Calculated properties

[GGA-PBEsol] intermetallic RuCuGa2 (P4/mmm, no. 123): bulk modulus B = 169 GPa
[r²SCAN+rVV10] intermetallic MnPt3Cu(001) surface (Cmcm, no. 63), 5.8 Å slab (remark: not the ground state): work function φ = 5.10 eV
[HSE12s] niobium manganese silicide Nb2MnSi2 (P4/mbm, no. 127), silicon-site germanium, 1/12 substitution (remark: not the ground state): electronic density of states near the Fermi level (within about 0.4 eV) = 0.323 states/eV per atom, DOS spin polarization near E_F = 57.56 %, net spin magnetisation per cell = 19.34 Bohr magnetons, maximum local spin moment = 4.170 Bohr magnetons
[optPBE-vdW] intermetallic La3AuAg3 (Imm2, no. 44) (remark: doubtful: it includes the strain energy of another functional's geometry): formation energy from the elements = -0.43 eV atom⁻¹
[MGGAC] magnesium titanium nitride MgTiN2 (R-3m, no. 166), (10-10) face, 6.1 Å slab: calculated energy gap = 0.00 eV
[HISS] intermetallic PdAg8(110) surface (I4/mmm, no. 139), 12.1 Å slab (remark: doubtful: it includes the strain energy of another functional's geometry): surface formation energy = 0.86 J m-2
[HSE] magnesium boron nitride(0001) surface (P63/m, no. 176), 6.7 Å slab: calculated lowest direct bandgap = 3.155 eV
[WC] mullite-type Bi2Al4O9, bismuth-site zirconium, 1/4 substitution (remark: doubtful: the moment doesn't fit the electron count, so bands are partly filled on this k-mesh): net spin magnetisation per cell = 0.895 Bohr magnetons, maximum local spin moment = 0.439 Bohr magnetons
[GFN1-xTB (tight binding)] indium gallium aluminum phosphide InGa2Al2P5 (I-4m2, no. 119): bulk modulus B = 71 GPa
[SevenNet-0 (machine-learned potential)] vanadium manganese gallium carbide V3MnGa2C2 (P3m1, no. 156), manganese-site nickel, 1/4 substitution: substitution energy E_sub = 0.17 eV
[PET-OMat-S (machine-learned potential)] IrSbP(001) surface (P21/c, no. 14), 11.5 Å slab: surface formation energy = 1.16 J m-2
[HSE] magnesium sesquicarbide(100) surface (Pnnm, no. 58), 15.8 Å slab: calculated lowest direct bandgap = 2.252 eV
[PET-OMat-S (machine-learned potential)] Zr3TiSeTe7 (P3m1, no. 156), neutral titanium on the tellurium site (site 6 of 7), pure-element reservoirs, 36-atom supercell (remark: doubtful: it includes the strain energy of another functional's geometry): formation energy = 2.84 eV
[HSE] scandium silver telluride ScAgTe2 (R3m, no. 160), (11-20) face, 4.2 Å slab: electron affinity χ = 3.63 eV
[r²SCAN] calcium lanthanum telluride CaLa4Te5 (I4/m, no. 87), neutral carbon interstitial, pure-element reservoirs, 30-atom supercell: formation energy = 0.97 eV
[WC] titanium osmium ruthenium silicide Ti2Os3RuSi2 (Pn-3m, no. 224) (remark: doubtful: it includes the strain energy of another functional's geometry): formation energy from the elements = -0.73 eV atom⁻¹
[r²SCAN] ordered Ba0.75Sr0.25(100) surface (C2/m, no. 12), 15.3 Å slab: work function φ = 2.30 eV
[LDA] cesium sodium thallium fluoride Cs2NaTlF6 (Fm-3m, no. 225), thallium-site silicon, 1/4 substitution (remark: doubtful): net spin magnetisation per cell = 0.005 Bohr magnetons, maximum local spin moment = 0.000 Bohr magnetons
[LDA] Au2Cu2Al3InTe8 (C2, no. 5) (remark: doubtful: it includes the strain energy of another functional's geometry): formation energy from the elements = -0.16 eV atom⁻¹
[HSE] cesium thallium zinc antimonide CsTlZn2Sb2 (P-3m1, no. 164), (11-20) face, 11.3 Å slab: calculated energy gap = 0.98 eV
[PET-OMat-S (machine-learned potential)] intermetallic MnGaSn (I4/mmm, no. 139): cell volume per atom = 17.8 Å3/atom
[r²SCAN] ordered InAs0.2Sb0.8(100) surface (I-4, no. 82), 5.1 Å slab: electron affinity χ = 4.26 eV
[GGA-PBEsol] copper iridium sulfide CuIrS2, (11-20) surface slab, film thickness ~14 Å, plane indexed on the ordered lattice, Ti replacing the outermost Ir atoms: work function φ = 4.48 eV
[GGA-PBEsol] Zr2MnRh, (110) film, about 11 Å thick, with Fe for the outermost Mn: work function φ = 4.18 eV